## α-aluminium oxide (space group R-3c, rhombohedral), v(O)–Ge(Al) center, charge 0, spin 1/2, about C1 symmetry, nucleus: O with 4 Al at 1.85 to 1.97 Å, 3.91 Å from the atom with the most spin
DD-PBE0 on HSE06 geometries results
¹⁷O hyperfine coupling (A_xx + A_yy + A_zz)/3: -51.7 MHz
¹⁷O anisotropic hfi parameter (A∥ − a)/2: -5.30 MHz
oxygen-17 quadrupole coupling constant (QCC): 2.62 MHz
Voronoi spin population of the atom: 0.039 electrons

## Σ3 (22-1)/(001)[1-10] asymmetric tilt grain boundary in fcc Au
RPBE results
remark: the same calculation in r2SCAN missed its lab check
grain boundary energy: 0.218 J m-2

## BCl* dissociation to B* and Cl* on the Co(0001) surface
harmonic transition-state theory on optB88-vdW//rev-vdW-DF2 results
remark: the same calculation in rev-vdW-DF2 missed its lab check on barriers
log10(k_f/s⁻¹) at 200 °C: 1.6
log10(k_f/s⁻¹) at 300 °C: 3.5
log10(k_f/s⁻¹) at 400 °C: 4.8
base-10 logarithm of the per-site reverse rate constant in s⁻¹ at 300 °C and unit coverages: 6.4

## amorphous multicomponent oxide with In, Ga and Zn cations in a mole ratio of 4:1:1, O atom (bonded to 3 In and 1 Zn; 2.82 Å from the defect) at an O vacancy holding one H (charge -1; as H on metal; the missing O was bonded to 3 In and 1 Ga; nearest metals In at 2.2 Å, In at 2.2 Å, Ga at 2.6 Å, In at 2.9 Å and In at 3.0 Å)
HSE06 on r2SCAN geometries results
remark: such values missed their lab check; a learned potential made the glass; metals trap two of the electrons, and in HSE06 such forms are almost never as stable as charge +1; includes a lasting rearrangement of the glass
C_Q(¹⁷O): -2.76 MHz

## Mg/W co-substituted wurtzite AlN with cation-site fractions of 25% Mg and 8.33% W, zero external stress, random alloy modelled by one Al32Mg12W4N48 SQS, no domain walls
r2SCAN+rVV10 results
clamped-ion piezoelectric constant e33: -0.44 C m⁻²
e33 (internal-strain contribution): 2.28 C m⁻²
elastic stiffness coefficient C33, clamped-ion contribution: 408 GPa

## the reaction SiF3* → SiF2* + F* on Ru/Si-terminated CsCl-type RuSi(110)
rev-vdW-DF2 results
remark: not checked against measurements
reaction energy for separately adsorbed reactants and products: 0.60 eV

## gas-phase ion-pair formation e⁻ + IrCp(C4H6) → Ir(C4H6)⁺ + Cp⁻ + e⁻, ligand: butadiene
r2SCAN-D4//ωB97X-D3(BJ) results
remark: not checked against measurements
0 K thermochemical threshold energy: 9.95 eV

## amorphous multicomponent oxide with In, Ga and Zn cations in a mole ratio of 4:2:3, O atom (bonded to 2 In and 1 Ga; 3.63 Å from the defect) at an O vacancy (charge 0; the missing O was bonded to 3 In; nearest metals In at 1.5 Å, In at 2.1 Å, In at 2.5 Å, Zn at 2.8 Å and Zn at 3.3 Å)
r2SCAN meta-GGA results
remark: not checked against measurements; a learned potential made the glass; with the core hole its sign may differ
initial-state O 1s core-level shift (CLS) from the mean O binding energy in the defect-free film: -0.14 eV
change in the atom's initial-state O 1s binding energy on introducing the defect: -0.12 eV

## amorphous multicomponent oxide with In, Ga and Zn cations in a mole ratio of 2:2:1, O atom (of a hydroxyl; neighbours Zn at 1.98 Å (which has 4 O), In at 2.16 Å (5 O); H at 0.983 Å; 0.98 Å from the defect) at interstitial H (charge -1; as a hydroxyl; nearest metals In at 2.5 Å, Zn at 2.5 Å, In at 2.9 Å, Zn at 3.0 Å and In at 3.2 Å)
LAK ΔSCF on r2SCAN geometries results
remark: a learned potential made the glass; metals trap two of the electrons, and in HSE06 such forms are almost never as stable as charge +1; includes a lasting rearrangement of the glass; without the cell's charged background, about 0.2 eV higher per unit of positive charge
oxygen 1s core-level binding energy minus its mean value in the film without defects: 0.77 eV

## N_O defect in a-In-Zn-O (In/Zn = 1/1), original O-site coordination: 1 Zn + 3 In at 1.97, 2.17, 2.17 and 2.22 Å, respectively
HISS results
remark: a learned potential made the glass; not checked against measurements, and a related check on crystals missed; a single hole may be bound too weakly; one site in one model
effective correlation energy U_eff: -0.29 eV

## clean TiN(100) versus NH2/NH-terminated amorphous Si3N4 (4.3 and 4.3 nm⁻², respectively), initial uptake of tricarbonyl(1,3-cyclohexadiene)ruthenium after the inhibitor bis(dimethylamino)dimethylsilane (100 Pa; a full layer wherever it stays), precursor pressure of 10 Pa
transition-state theory on optB88-vdW//r2SCAN+rVV10 (no better than guessing on published processes) results
remark: r2SCAN+rVV10 missed its lab check on sticking probabilities; first steps on ideal surfaces, not a film's selectivity; one patch of a glass that a learned potential made; the limits are for a further step that takes 1 s or no time; the slab has a lower form; this approach missed its lab check on selectivity; uptake on TiN(100) is rough
lower limit of log10(uptake rate on TiN(100) / uptake rate on Si3N4) at 350 °C: 6.6
upper limit of log10 of the uptake rate on TiN(100) over that on Si3N4 at 350 °C: 9.5

## gas-phase reaction HfCl3(OiPr) → HfHCl3 + Me2CO
PBE0-D3(BJ)//ωB97M-V results
remark: not checked against measurements; the saddle lies below the separated products
ΔH‡_298K for a single step: 188.7 kJ/mol

## bare (111)-oriented copper surface, ordered monolayer of the phosphonic acid C12H27O3P (R-PO(OH)2 → RPO3* + H2, R = dodecyl), 2-molecule cell, 5.21 molecules/nm²
optB88-vdW on rev-vdW-DF2 geometries results
remark: this kind of calculation missed its lab check; such changes were mostly too negative; noisy by about 0.05 eV; includes a rearrangement of the surface; without spin, though the layer may be magnetic
Φ_coated − Φ_uncoated: -0.55 eV

## bare (0001)-oriented ruthenium surface, ordered monolayer of the amine C6H7N (R-NH2 → RNH2*, R = phenyl), 1-molecule cell, 3.17 molecules/nm²
optB88-vdW on rev-vdW-DF2 geometries results
remark: this kind of calculation missed its lab check; such changes were mostly too negative; noisy by about 0.05 eV
Φ_coated − Φ_uncoated: -2.05 eV

## wurtzite AlN with Zn on 8.33% of the cation sites and Hf on 8.33% of the cation sites, (0001) film at +1% biaxial strain, one quasi-random Al40Zn4Hf4N48 cell
r2SCAN+rVV10 results
effective coordination number of N: 3.9
mean bond length of nitrogen atoms: 1.920 angstrom

## vacant N site near the interface of Si3N4 on both polar faces of GaN, 3.3 Å deep in GaN from interface 2, the N-polar (000-1) face of GaN in contact with Si3N4, 4-fold Ga coordinated
HSE06 hybrid DFT results
remark: one site in one model; a metastable level; this method missed its lab check
Franck–Condon (vertical) charge transition level, +2 → +1, above the GaN valence band edge: 1.58 eV
E_rel (q: +2 → +1, after the vertical transition): 0.95 eV
mass-weighted displacement ΔQ between charge states +2 and +1: 3.5 amu^½ Å

## solid C9H27ClGe4 (SMILES [CH3][Ge]([CH3])([CH3])[Ge]([Cl])([Ge]([CH3])([CH3])[CH3])[Ge]([CH3])([CH3])[CH3]), molecular crystal, space group Pa-3, 8 formula units per primitive cell, hypothetical packing copied from the Si analogue
rev-vdW-DF2 results
remark: this method missed its lab check on differences between like compounds; this functional's sublimation energies depend on the pseudopotentials
E_sub (no ZPE or thermal corrections): 102.4 kJ/mol
sublimation enthalpy at 298 K from the static energy with a −2RT correction: 97.4 kJ/mol
rigid-molecule static sublimation energy (in-crystal molecular geometry): 108.2 kJ/mol
molecular relaxation energy (gas-phase minimum minus isolated molecule at its crystal geometry): -5.8 kJ/mol

## Li2RhGa (space group F-43m, cubic)
PBEsol + Boltzmann transport results
remark: the same calculation in r2SCAN missed its lab check
ρ_ph(295 K): 7.74 μΩ·cm
ρ_ph(373 K): 10.1 μΩ·cm
ρ_ph(673 K): 18.9 μΩ·cm

## amorphous SiO2 with 4.1 OH per nm², reaction C2F3O2* + H* → CF3COOH at a full inhibitor layer of CF3COOH (bound by CF3COOH + OH* → C2O2F3* + H2O; 3.4 per nm²), 1.45 nm² cell
optB88-vdW//r2SCAN+rVV10 results
remark: r2SCAN+rVV10 missed its lab check on layers' densities and losses; one patch of a glass that a learned potential made; the adsorbed product is no minimum; the slab has a lower form
heat of reaction at the DFT energy level (ΔE), to adsorbed products: 0.54 eV
gaseous product desorption energy: 0.77 eV

## Cu2Al3 (space group P-3m1, trigonal), Cu(Al) defect, Wyckoff position 1a of Al
PBEsol + dilute-defect thermodynamics results
remark: not checked against measurements
E_f,eff (low T, stoichiometric composition): 0.25 eV

## Si(001)-(2×1):H surface, apart from the reacting sites, reaction GeH3* + H* → GeH2* + H2(g) (elimination from an adsorbed fragment; the group's H leaves with the other site's H) at neighbouring atoms of two dimers in one row (Si-GeH3 and Si-H), surface cell area 2.36 nm²
transition-state theory on ωB97M-V//r2SCAN+rVV10 with a CCSD(T) cluster correction results
remark: not checked against measurements
log10(k/s⁻¹) at 400 °C: -10.2
log10(k/s⁻¹) at 600 °C: -4.9
log10(k/s⁻¹) at 800 °C: -1.5
log10(k/s⁻¹) at 1000 °C: 0.8

## wurtzite beryllium monoxide, B(Be) defect, defects of charge +1, no scattering by free electrons or holes, mean over crystal directions
HSE06 (partly with r2SCAN force constants) + T-matrix and Boltzmann transport results
remark: the same calculation in r2SCAN missed its lab check on dopants that give free carriers; the defect's scattering is probably a little low
lattice contribution to the thermal conductivity at 300 K with 1 × 10¹⁷ defects per cm³: 382 W/m-K
phonon thermal conductivity at 300 K and a defect density of 1 × 10¹⁸ cm⁻³: 380 W/m-K
κ_ph (T = 300 K, n_def = 1 × 10¹⁹ cm⁻³): 363 W/m-K
lattice heat conductivity for 1 × 10²⁰ defects per cubic centimetre at 300 K: 275 W/m-K
lattice part of the thermal conductivity at 300 K with 1 × 10²¹ defects per cm³: 149 W/m-K

## the gas-phase reaction TeEt2 + NH3 → TeEt(NH2) + C2H6
PBE0-D3(BJ) results
remark: not checked against measurements
ΔrH(298 K): 19.9 kJ/mol
molar reaction entropy Δ_rS_m at 298 K and 1 bar: 9 J/(mol K)

## H/O/TiN(111) with a full O layer on the next-layer N sites and an H:O ratio of 1:3, H sitting on O, reaction O-H* + hexyne → O-(hexyne·H)* (hexyne = 3-hexyne), surface cell area 0.93 nm², p = 10 Pa
transition-state theory on optB88-vdW//r2SCAN+rVV10 results
remark: r2SCAN+rVV10 missed its lab check on sticking probabilities; a higher saddle may lie on the way; its electronic state is in doubt; the product can fall back, so it assumes a further step that takes 1 s
base-10 logarithm of the per-site net rate in s⁻¹ at 150 °C, assuming no competing reactions: 0.7
base-10 logarithm of the per-site net rate in s⁻¹ at 250 °C, assuming no competing reactions: -1.7
base-10 logarithm of the per-site net rate in s⁻¹ at 350 °C, assuming no competing reactions: -3.8
base-10 logarithm of the per-site net rate in s⁻¹ at 450 °C, assuming no competing reactions: -5.3